- an extra Au atom in amorphous Ta4N5, relaxed from the largest voids, mean over sites: r2SCAN (remark: this method missed its lab check; a learned potential made the glass; an estimate, as the glass settled further at some sites; single hops understate the barrier to diffusion) saddle-point solution energy of the lowest-barrier hop vs. bulk Au 3.45 eV
- MoSi2 (space group I4/mmm), V_Mo–B complex, boron with 4 Si and 3 Mo in its coordination shell: r2SCAN shortest B-Si interatomic distance 1.96 angstrom, shortest B-Mo interatomic distance 2.44 angstrom, offset of the boron atom from the closest occupied silicon site (perfect-crystal position) 1.66 angstrom, d(B–nearest vacant Mo site) 2.6 angstrom
- CH3CH(CH3)OH adsorbed on Mo(110) precovered with 1.1 PhMe per nm², 1.75 nm² cell: optB88-vdW//rev-vdW-DF2 (remark: the same calculation in rev-vdW-DF2 missed its lab check on clean surfaces; the clean surface's cell may differ in width) change in adsorption energy relative to the clean surface (positive = weaker binding) 0.09 eV
- bare monoclinic HfO2(-111), one impact of a neutral 50 eV Ar atom, incident at 55° from the normal, on a line that passes 1.49 Å from O 0.6 Å below the top and 0.70 Å from Hf 0.9 Å below the top, slab at 0 K, depths below the host's highest atom, negative above it: r²SCAN molecular dynamics (remark: one trajectory, not a mean) projectile dNN (t = 105.8 fs) 3.62 angstrom
- nucleophilic cleavage of the Si–O bond in Si(OH)3-OH by aqueous F⁻, microsolvated by 6 extra waters, 1 mol/L etchant, associative route, not the most favorable path found: r²SCAN-D4/SMD//B3LYP-D4 (remark: this method missed its lab check) Gibbs free energy of activation ΔG‡ at 25 °C for the greatest climb from the reactants or any previously reached minimum 64.8 kJ/mol
- TiSi2 (space group Cmcm), Sb diffusion by exchange with a vacancy, on the Si site, paired with a V_Si, axes a < c < b: optB86b-vdW on r²SCAN geometries (remark: the same calculation in r2SCAN missed its lab check) diffusion activation energy at constant vacancy concentration 0.30 eV
- the gas-phase dissociative electron attachment e⁻ + AlMe2(OPh) → AlMe2 + OPh⁻: CCSD(T)//ωB97X-D3(BJ) (remark: not checked against measurements) 0 K thermochemical limit for the reaction 2.20 eV
- low quartz (SiO2), defect pair of interstitial Li and C incorporated on the Si sublattice, charge 0, spin 1/2, about C1 symmetry, nucleus: Si with 4 O at 1.60 to 1.66 Å, 2.69 Å from the atom with the most spin: PBEsol on HSE06 geometries (remark: the isotropic part lacks core polarization) A_iso(²⁹Si) -15.0 MHz, axial spin-dipolar term b of the ²⁹Si A-tensor (A∥ = a_iso + 2b) -1.82 MHz
- surface-hydroxylated anatase TiO2(001) (4.7 OH_t/nm²), Cl atom (bonded to Zr) of intact adsorbed ZrCl4, adsorbate coverage of 0.78 per nm²: HSE06 ΔSCF on r²SCAN+rVV10 geometries (remark: not checked against measurements; the real surface's full reconstruction is left out) chemical shift ΔEb of the chlorine 2p3/2 binding energy relative to chlorine bonded to zirconium in ZrCl4 vapour -2.78 eV
- gaseous AlMe2(NSi2H6), name: (disilylamido)dimethylaluminium: G0W0@ωB97X-D3(BJ)//ωB97X-D3(BJ) (remark: not checked against measurements) binding energy of occupied level 8, counted from the highest, with levels of like energy grouped 13.3 eV, binding energy of occupied level 9, counted from the highest, with levels of like energy grouped 14.0 eV, binding energy of occupied level 10, counted from the highest, with levels of like energy grouped 14.6 eV, binding energy of occupied level 11, counted from the highest, with levels of like energy grouped 17.3 eV, binding energy of occupied level 12, counted from the highest, with levels of like energy grouped 18.2 eV, binding energy of occupied level 13, counted from the highest, with levels of like energy grouped 22.0 eV
- β-Si3N4 (space group P63/m), Hf on Si's site next to a vacancy of N, on the N site with 3 Si neighbours at a mean 1.74 Å, net spin 1 μB at charge -2 and 0 μB at charge -3: r2SCAN (remark: such values missed their lab check) ΔE_rel at q = -2, initial geometry q = -3 1.06 eV, SHR in charge state -2, from the geometry of charge state -3 20, 1D effective phonon energy ħΩ, charge -2, -2/-3 CCD 47 meV, ΔE_rel at q = -3, initial geometry q = -2 0.68 eV, SHR in charge state -3, from the geometry of charge state -2 15, 1D effective phonon energy ħΩ, charge -3, -2/-3 CCD 35 meV
- MgO (space group Fm-3m), Sc on Mg's site next to interstitial H, charge 0, atom: Sc with 1 H at 1.72 Å and 6 O at 2.17 to 2.19 Å, part of the defect: r²SCAN ΔSCF (remark: such values missed their lab check, which had only other elements) Sc 2p core-level binding energy shift relative to substitutional Sc on the Mg site in charge state +1 -1.52 eV, initial-state term of ΔEB(Sc 2p) (reference: Sc on the Mg site, defect charge +1) -1.11 eV, final-state screening term in ΔEB(Sc 2p) relative to Sc_Mg(q = +1) -0.41 eV
- gaseous GaMe(iPr-amd), name: (N,N'-diisopropylacetamidinato)(methyl)gallium: ωB97M-V//ωB97X-D3(BJ) (remark: not checked against measurements) adiabatic electron affinity 0.90 eV
- Si0.5Ge0.5(100)-(2×1) with one H on each dimer atom, then O added at 1.6 per nm², recoil ejection of SiO2 from the surface, kick along the outward normal to the group SiO2 as a whole with ligands that it shared with its neighbours, which has 1 Si-Si, 1 Si-Ge and 2 O-Si bonds to the surface and whose Si lies 2.70 Å below the highest atom, 1.22 nm² cell at 0 K, one trajectory after a recoil of 13.35 eV, the departing fragment being the kicked atoms with any ligands that hung on them, less any that have broken away: r²SCAN molecular dynamics restoring (binding) force on the ejecting fragment at 102.41 fs 0.50 eV/Å, restoring (binding) force on the ejecting fragment at 127.91 fs 0.06 eV/Å, restoring (binding) force on the ejecting fragment at 160.91 fs 2.01 eV/Å, restoring (binding) force on the ejecting fragment at 220.91 fs -0.01 eV/Å, restoring (binding) force on the ejecting fragment at 222.41 fs 0.00 eV/Å, restoring (binding) force on the ejecting fragment at 223.91 fs 0.03 eV/Å
- dimerized Si(100)-(2×1) with one terminal Si-H bond per dimer atom, etch step (*Si)2(*SiH)CF + HF(g) → (*Si)2CHF + *SiHF (HF breaking the C-Si dimer bond; C in place of the reacting Si atom), 1.18 nm² supercell: transition-state theory on HSE06-D3(BJ)//r²SCAN+rVV10 (remark: r2SCAN+rVV10 missed its lab check on barriers) log₁₀ of the surface reaction rate constant k (s⁻¹) from the adsorbed state at 25 °C -17.0, log₁₀ of the surface reaction rate constant k (s⁻¹) from the adsorbed state at 250 °C -4.1, log₁₀ of the surface reaction rate constant k (s⁻¹) from the adsorbed state at 600 °C 2.7
- SiH3N(CH3)2 adsorbed on the silicon-terminated (112) face of tetragonal WSi2 already covered with 18.5 tungsten atoms per square nanometer, 1.24 nm² surface supercell: RPBE//rev-vdW-DF2 (remark: the same calculation in rev-vdW-DF2 missed its lab check on clean surfaces; a pose with a barely broken bond is lower; an adsorbed state may be short-lived; it may split as it lands; the layer is metastable) adsorbate binding energy (negative = attractive) -2.69 eV